DFT results

With DFT-PBEsol, we obtain for rhombohedral OsGaCl$_6$ in R$\bar{3}$m, #166 (remark: not the ground state) a calculated band gap E$_g$ of 0.00 eV.